## yttrium iridium gallium silicide (YIr2GaSi) [P4/nmm, tetragonal]
BEEF-vdW results
DOS within ~0.4 eV of EF: 0.516 states/eV per atom

## Pt2Pd3 intermetallic [I4/mmm, tetragonal]
rev-vdW-DF2 results
DOS within ~0.4 eV of EF: 1.641 states/eV per atom

## scandium zirconium nitride (ScZr6N8) [Fm-3m, cubic], neutral N interstitial (N_i), 30-atom cell
HSE06 results
DOS within ~0.4 eV of EF: 0.148 states/eV per atom

## CaRhCu4 intermetallic [F-43m, cubic], Zn-on-Cu substitution (Zn_Cu), 1 in 16
HSE06 results
DOS within ~0.4 eV of EF: 0.331 states/eV per atom

## D019 WIr3 [P63/mmc, hexagonal], Lu-on-W substitution (Lu_W), 1 in 6
r2SCAN results
DOS within ~0.4 eV of EF: 0.448 states/eV per atom

## La3Cu [P4/mmm], Gd substituting for La (12-fold site), 1 in 24
PBEsol results
DOS within ~0.4 eV of EF: 1.299 states/eV per atom
spin polarization P close to the Fermi level: -2.15 %
net magnetic moment of the simulation cell (spin only): 7.794 μB
largest atomic spin magnetic moment: 7.368 μB

## Ti2AgAl3 [P3m1], neutral Al-on-Ag antisite, 24-atom cell
r2SCAN results
DOS within ~0.4 eV of EF: 0.627 states/eV per atom

## tantalum niobium vanadium carbide (Ta2Nb2V3C7) [R-3m, rhombohedral]
PBEsol results
DOS within ~0.4 eV of EF: 0.456 states/eV per atom

## V3Rh5 intermetallic [Amm2, orthorhombic]
optB88-vdW results
DOS within ~0.4 eV of EF: 1.030 states/eV per atom

## Nb7Rh [R-3m], neutral Nb vacancy (site 1 of 3), 32-atom cell
PBEsol results
DOS within ~0.4 eV of EF: 0.950 states/eV per atom

## RhCu2In intermetallic [P4/mmm, tetragonal]
r2SCAN results
DOS within ~0.4 eV of EF: 0.270 states/eV per atom

## NbW3S4Te4 [Pm, monoclinic], Se-on-S substitution (Se_S) (site 2 of 4), 1 in 8
LDA results
DOS within ~0.4 eV of EF: 0.409 states/eV per atom

## Zr5Rh2Pt intermetallic [Fmmm, orthorhombic]
r2SCAN+rVV10 results
DOS within ~0.4 eV of EF: 1.044 states/eV per atom

## Pd3Au5 intermetallic [Cmmm, orthorhombic]
rSCAN results
DOS within ~0.4 eV of EF: 0.517 states/eV per atom

## Pd4CrCu11 intermetallic [Ama2, orthorhombic], far pair
PBEsol results
DOS within ~0.4 eV of EF: 0.445 states/eV per atom
spin polarization P close to the Fermi level: 29.01 %
net magnetic moment of the simulation cell (spin only): 6.596 μB
largest atomic spin magnetic moment: 2.935 μB
E(pair) − E(isolated defects): -0.003 eV

## CaMgLa2 intermetallic [P4mm, tetragonal]
PBEsol results
DOS within ~0.4 eV of EF: 1.188 states/eV per atom

## iridium aluminum oxide (IrAl2O6) [P42/mnm, tetragonal], Zn-on-Al substitution (Zn_Al), 1 in 8
PBEsol results
DOS within ~0.4 eV of EF: 0.453 states/eV per atom

## iron cobalt silicide (Fe8Co2Si) [C2/m, monoclinic]
OFR2 results
DOS within ~0.4 eV of EF: 0.682 states/eV per atom
spin polarization P close to the Fermi level: -20.81 %
largest atomic spin magnetic moment: 2.579 μB

## vanadium niobium tantalum carbide (V2NbTa2C5) [R3m, rhombohedral]
r2SCAN results
DOS within ~0.4 eV of EF: 0.433 states/eV per atom

## SrCu2O3 [Cmmm], F substituting for O (3-fold site), 1 in 18
r2SCAN results
DOS within ~0.4 eV of EF: 0.307 states/eV per atom

## Sc4SbTe4 [C2/m, monoclinic]
HSE06 results
DOS within ~0.4 eV of EF: 0.272 states/eV per atom

## ordered SrMg0.5Zn0.5 [P4/mmm, tetragonal], Li-on-Zn substitution (Li_Zn), 25% Li
MN15-L results
DOS within ~0.4 eV of EF: 0.915 states/eV per atom

## Ti6TaIn5 intermetallic [Cmmm, orthorhombic]
BEEF-vdW results
DOS within ~0.4 eV of EF: 0.970 states/eV per atom

## Mg3RhPt2 [P-3m1]
optB88-vdW results
DOS within ~0.4 eV of EF: 0.241 states/eV per atom